Pt₂CoPdNi₄Si₄ (No. 38), (001) in-plane biaxial strain of +1%
functional: HSE06 hybrid DFT
electronic DOS in a window of about ±0.4 eV centered on the Fermi energy: 0.211 states/eV per atom
strain energy per atom: 2.505 meV per atom
average of the two in-plane principal stresses (tension taken as positive): 3.207 GPa

Nb₃MoSe₂Te₆ (No. 156), -1.5% uniaxial deformation along [1-100]
functional: r²SCAN+rVV10
electronic DOS in a window of about ±0.4 eV centered on the Fermi energy: 0.648 states/eV per atom
strain energy per atom: 1.933 meV per atom
uniaxial tensile stress (negative in compression): -1.495 GPa

FePt₃ (No. 139)
functional: r2SCAN meta-GGA
remark: not the ground state
electronic DOS in a window of about ±0.4 eV centered on the Fermi energy: 0.900 states/eV per atom
highest spin moment of any atom: 3.537 Bohr magnetons
orbital part of the moment on the most strongly magnetic element: 0.084 Bohr magnetons
lab value: FePt3 (phase not stated): ordered moment = 3.3 μB (for Fe)

Ga2Al4N3As3 (P3m1), -0.8% uniaxial strain along [1-100]
functional: DFT-LDA
electronic DOS in a window of about ±0.4 eV centered on the Fermi energy: 0.110 states/eV per atom

TaNb₃W₂Mo₆ (No. 71), at a pressure of 12 GPa
functional: DFT (PBEsol)
electronic DOS in a window of about ±0.4 eV centered on the Fermi energy: 0.487 states/eV per atom

FeCo₆Ga₃ (No. 11)
functional: r2SCAN meta-GGA
electronic DOS in a window of about ±0.4 eV centered on the Fermi energy: 0.486 states/eV per atom
spin polarization around the Fermi energy: -30.56 %
highest spin moment of any atom: 3.057 Bohr magnetons

Cu3Ge (Pm-3m), at 9 GPa
functional: DFT (PBEsol)
remark: doubtful: the average over energy may be far from the value at the Fermi level itself, and can even change the other way
electronic DOS in a window of about ±0.4 eV centered on the Fermi energy: 0.291 states/eV per atom

HfRuGe (No. 62), (100) in-plane biaxial strain of +1%
functional: r2SCAN meta-GGA
electronic DOS in a window of about ±0.4 eV centered on the Fermi energy: 0.334 states/eV per atom
strain energy per atom: 3.804 meV per atom
average of the two in-plane principal stresses (tension taken as positive): 3.758 GPa

Mn₁₃Fe₃ (No. 38)
functional: DFT (PBEsol)
remark: doubtful
electronic DOS in a window of about ±0.4 eV centered on the Fermi energy: 1.228 states/eV per atom
spin polarization around the Fermi energy: -9.16 %
shear modulus (VRH average): 127.9 GPa
Hill-averaged Young's modulus: 316.6 GPa
highest spin moment of any atom: 1.427 Bohr magnetons
Voigt-Reuss-Hill Poisson ratio ν_VRH: 0.238

Y₆As₅S (No. 12)
functional: r2SCAN meta-GGA
electronic DOS in a window of about ±0.4 eV centered on the Fermi energy: 0.162 states/eV per atom

Co2Ru4Ni6Cu3 (C2/m), -0.75% uniaxial strain along [010]
functional: DFT (PBEsol)
electronic DOS in a window of about ±0.4 eV centered on the Fermi energy: 1.199 states/eV per atom
spin polarization around the Fermi energy: -13.01 %
highest spin moment of any atom: 0.969 Bohr magnetons
strain energy per atom: 0.588 meV per atom
uniaxial tensile stress (negative in compression): -2.255 GPa

HfSn₃S₅Te₃ (No. 156)
functional: r²SCAN+rVV10
electronic DOS in a window of about ±0.4 eV centered on the Fermi energy: 0.211 states/eV per atom

Y₆Ir₃CoNi₂Zn₃ (No. 44), -2.25% uniaxial deformation along [001]
functional: r2SCAN meta-GGA
electronic DOS in a window of about ±0.4 eV centered on the Fermi energy: 0.631 states/eV per atom

Nb₇Co₆ μ phase
functional: DFT (PBEsol)
electronic DOS in a window of about ±0.4 eV centered on the Fermi energy: 1.074 states/eV per atom

Fe₆Pt₃PdNi₂ (No. 123)
functional: HSE06 hybrid DFT
electronic DOS in a window of about ±0.4 eV centered on the Fermi energy: 0.458 states/eV per atom
spin polarization around the Fermi energy: -54.07 %
highest spin moment of any atom: 3.391 Bohr magnetons

AgSb₂Br₁₂ (No. 2), (001) in-plane biaxial strain of +1.2%
functional: HSE06+D3(BJ)
electronic DOS in a window of about ±0.4 eV centered on the Fermi energy: 0.215 states/eV per atom

Ta₆W₅Nb (No. 71)
functional: r2SCAN meta-GGA
electronic DOS in a window of about ±0.4 eV centered on the Fermi energy: 0.844 states/eV per atom

Zr₃Bi₂Sb (No. 63)
functional: DFT-LDA
electronic DOS in a window of about ±0.4 eV centered on the Fermi energy: 0.657 states/eV per atom

CrBi₄Te₇ (No. 12), (010) in-plane biaxial strain of +1.6%
functional: HSE06 hybrid DFT
electronic DOS in a window of about ±0.4 eV centered on the Fermi energy: 0.105 states/eV per atom
spin polarization around the Fermi energy: 51.46 %
highest spin moment of any atom: 3.781 Bohr magnetons

PbCdSn₂Se₄ (No. 69)
functional: r2SCAN meta-GGA
electronic DOS in a window of about ±0.4 eV centered on the Fermi energy: 0.074 states/eV per atom

CoNiV₂Sb₄ (No. 164)
functional: GAM
electronic DOS in a window of about ±0.4 eV centered on the Fermi energy: 0.802 states/eV per atom

MoMnAs (No. 129)
functional: DFT (PBEsol)
electronic DOS in a window of about ±0.4 eV centered on the Fermi energy: 0.732 states/eV per atom
highest spin moment of any atom: 2.870 Bohr magnetons

MgZrCuRh (No. 111)
functional: DFT-LDA
electronic DOS in a window of about ±0.4 eV centered on the Fermi energy: 0.630 states/eV per atom

Ta4ReSe10 (Cm)
functional: HSE03
electronic DOS in a window of about ±0.4 eV centered on the Fermi energy: 0.344 states/eV per atom

Ag₈In₂Sb (No. 12)
functional: vdW-DF-C09
electronic DOS in a window of about ±0.4 eV centered on the Fermi energy: 0.282 states/eV per atom

Zr₆FeCd₅ (No. 71)
functional: OFR2
electronic DOS in a window of about ±0.4 eV centered on the Fermi energy: 0.757 states/eV per atom

Hf₂NbSnS₈ (No. 10), +2% uniaxial deformation along [001]
functional: r²SCAN+D3(BJ)
electronic DOS in a window of about ±0.4 eV centered on the Fermi energy: 0.262 states/eV per atom
strain energy per atom: 3.374 meV per atom
uniaxial tensile stress (negative in compression): 2.485 GPa

HfNb3Pt4Si4 (Pm)
functional: MS0
electronic DOS in a window of about ±0.4 eV centered on the Fermi energy: 0.482 states/eV per atom

Fe11Si (Cmmm), spins ferromagnetic
functional: PBEsol+SOC
electronic DOS in a window of about ±0.4 eV centered on the Fermi energy: 0.911 states/eV per atom
highest spin moment of any atom: 2.319 Bohr magnetons
magnitude of the largest atomic orbital magnetic moment: 0.045 Bohr magnetons

C10H6Br2AgI4N2 (P-1), at 2 GPa
functional: rVV10
remark: doubtful: the average over energy may be far from the value at the Fermi level itself, and can even change the other way
electronic DOS in a window of about ±0.4 eV centered on the Fermi energy: 0.132 states/eV per atom

Nb₄CoNi₃Si₄ (No. 6)
functional: mBEEF
electronic DOS in a window of about ±0.4 eV centered on the Fermi energy: 0.572 states/eV per atom

SrMnSn₃ (No. 221), lattice fixed to that of SrMnGa₃
functional: HSE06 hybrid DFT
electronic DOS in a window of about ±0.4 eV centered on the Fermi energy: 0.363 states/eV per atom
spin polarization around the Fermi energy: 19.29 %
highest spin moment of any atom: 2.989 Bohr magnetons